Computed values

SiSn [P-6m2], (0001) surface, 14.1 Å film, hydrogen-capped
functional: GGA-PBE
surface formation energy with respect to the bulk and H₂ molecules: 0.416 J/m²

silicon, (110)-oriented surface, 7.7 Å film, hydrogen-capped
functional: GGA-PBEsol
surface formation energy with respect to the bulk and H₂ molecules: 0.182 J/m²

cubic diamond (carbon), (110)-oriented surface, 5.0 Å film, hydrogen-capped
functional: PET-OMat-S (machine-learned potential)
surface formation energy with respect to the bulk and H₂ molecules: -0.991 J/m²

diamond-cubic Ge [Fd-3m], (111) surface, 9.8 Å film, hydrogen-capped
functional: DFT-LDA
surface formation energy with respect to the bulk and H₂ molecules: 0.275 J/m²

tin silicide (SnSi₅) [P3m1], (11-20)-oriented surface, 4.0 Å film, hydrogen-capped
functional: PET-OMat-S (machine-learned potential)
surface formation energy with respect to the bulk and H₂ molecules: 0.053 J/m²

SiGe [R-3m], (10-10) surface, 6.9 Å film, hydrogen-capped
functional: r²SCAN
remark: doubtful: it includes the strain energy of another functional's geometry
surface formation energy with respect to the bulk and H₂ molecules: 0.346 J/m²

3C-SiC [F-43m], (110) surface, 12.4 Å film, hydrogen-capped
functional: DFT-LDA
remark: doubtful: it includes the strain energy of another functional's geometry
surface formation energy with respect to the bulk and H₂ molecules: -0.227 J/m²

zinc-blende SnGe, (110)-oriented surface, 10.8 Å film, hydrogen-capped
functional: PBE+D3(BJ)
surface formation energy with respect to the bulk and H₂ molecules: 0.569 J/m²

diamond cubic tin, (111)-oriented surface, 11.5 Å film, hydrogen-capped
functional: PET-MAD-S 1.6 (machine-learned potential)
surface formation energy with respect to the bulk and H₂ molecules: 0.489 J/m²

tin silicide (SnSi₃) [P3m1], (11-20)-oriented surface, 6.0 Å film, hydrogen-capped
functional: GGA-PBEsol
surface formation energy with respect to the bulk and H₂ molecules: 0.151 J/m²

GeSi4 [C2/m], (100) surface, 11.3 Å film, hydrogen-capped
functional: DFT-LDA
remark: doubtful: it includes the strain energy of another functional's geometry
surface formation energy with respect to the bulk and H₂ molecules: 0.029 J/m²

Ge₃Sn [P-3m1], (10-10)-oriented surface, 7.2 Å film, hydrogen-capped
functional: MACE-MPA-0 (machine-learned potential)
surface formation energy with respect to the bulk and H₂ molecules: 0.273 J/m²

SnSiGe2 [R3m], (11-20) surface, 8.2 Å film, hydrogen-capped
functional: WC
remark: doubtful: it includes the strain energy of another functional's geometry
surface formation energy with respect to the bulk and H₂ molecules: 0.153 J/m²

Ge2Si [I-4m2], (100) surface, 4.0 Å film, hydrogen-capped
functional: GGA-PBE
surface formation energy with respect to the bulk and H₂ molecules: 0.254 J/m²

Ge₃Si [P3m1], (11-20)-oriented surface, 6.0 Å film, hydrogen-capped
functional: PET-OMAD-S (machine-learned potential)
surface formation energy with respect to the bulk and H₂ molecules: 0.271 J/m²

GeSi₅ [P3m1], (11-20)-oriented surface, 3.9 Å film, hydrogen-capped
functional: PW91
remark: doubtful: it includes the strain energy of another functional's geometry
surface formation energy with respect to the bulk and H₂ molecules: 0.035 J/m²

Ge₄Si [C2/m], (100)-oriented surface, 5.8 Å film, hydrogen-capped
functional: GGA-PBE
surface formation energy with respect to the bulk and H₂ molecules: 0.397 J/m²

GeSi₃ [Pmn2₁], (010)-oriented surface, 7.8 Å film, hydrogen-capped
functional: PET-OMAD-S (machine-learned potential)
surface formation energy with respect to the bulk and H₂ molecules: 0.222 J/m²